formation of cyclo[C(CHCH)CHCHCHCHCH]* and H* from cyclo[C(CHCH$_{2}$)CHCHCHCHCH]* on the Mo(111) facet by harmonic transition-state theory on RPBE//rev-vdW-DF2 -> log10 of the forward rate constant in s⁻¹ (200 °C) 4.8, log10 of the forward rate constant in s⁻¹ (300 °C) 6.1, log10 of the forward rate constant in s⁻¹ (400 °C) 7.1, log10 of the backward rate constant in s⁻¹ (300 °C, per site at unit coverages) 5.9, log10 of the reaction probability per collision from the gas (300 °C) -2.4
ordered PbZr$_{0.5}$Ti$_{0.5}$O$_{3}$ in R3m, Ru$_{Pb}$, lattice site of multiplicity 3 and Wyckoff letter a, bonded to 9 O, bond lengths averaging 2.77 Å by HSE06 (remark: this charge state isn't settled) -> distance from the Ru atom to its nearest neighbour, O (charge 0) 2.02 Å, displacement of the Ru atom from the lattice site (charge 0) 1.37 Å, distance from the Ru atom to its nearest neighbour, O (charge -1) 2.04 Å, displacement of the Ru atom from the lattice site (charge -1) 1.51 Å, distance from the Ru atom to its nearest neighbour, O (charge -2) 2.11 Å, displacement of the Ru atom from the lattice site (charge -2) 2.04 Å
gaseous BH2(OEt), name: ethoxyborane by ωB97X-D3(BJ) -> zero-point energy 2.527 eV
magnesium oxide (MgO), Vac$_{O}$, charge 0, atom: Mg with 5 O at 2.09 to 2.11 Å, 2.1 Å from the defect by r²SCAN (remark: leaves out electrons in basins with no nucleus) -> Bader charge of Mg (ground state) 1.63 e, change in the Bader charge of Mg (from the perfect crystal) -0.04 e